Calculated properties

According to PET-OMat-S (machine-learned potential), Mn2HgGe [Pmmm] has a softest optical mode frequency at q = 0 (negative if unstable) of 68.14 cm^-1.